DFT results

Ti5Nb3C4 in Cm, neutral C vacancy (site 3 of 3), 24-atom cell, from the pure elements | r²SCAN | E<sub>f</sub>: 2.84 eV
BaTeSe<sub>2</sub> in C2/c, neutral Se-site vacancy, 32-atom cell | HISS | calculated largest gap near E<sub>F</sub>: 1.404 eV | calculated E<sub>gap</sub> (HOMO-LUMO): 1.404 eV
Zr5S2 in C2/c, (001) surface, 9.6 Å film | HSE06 | density of states within about 0.2 eV of the Fermi energy: 0.662 states/eV per atom
K<sub>2</sub>NbCl<sub>2</sub>Br<sub>4</sub> in C2/m, (110) surface, 11.7 Å film | r²SCAN | WF: 4.33 eV